DFT results

Within rev-vdW-DF2, Rb2K2H3(OH) (Fmm2) is found to have a magnetic moment per atom of 0.00 μB per atom. NaSc4P4 (P4/nmm) was studied in DFT (r2SCAN), where its magnetic moment per atom equals 0.00 μB per atom. Within r2SCAN+rVV10, Cs3Zr4Se8 (Pm) is found to have a magnetic moment per atom of 0.00 μB per atom. α-PbO2 (Pbcn) was studied in hybrid DFT (HSE06), where its magnetic moment per atom equals 0.00 μB per atom. palladium disulfide (Pbca) was studied in hybrid DFT (HSE06), where its magnetic moment per atom equals 0.00 μB per atom. CdInAlTe4 (I-4) was studied in r2SCAN+rVV10, where its magnetic moment per atom equals 0.00 μB per atom. Within DFT (r2SCAN), Li2Cd3SiAs4 (P-42m) is found to have a magnetic moment per atom of 0.00 μB per atom. NiCrO4 (P2/c) was studied in r2SCAN+rVV10, where its magnetic moment per atom equals 0.00 μB per atom.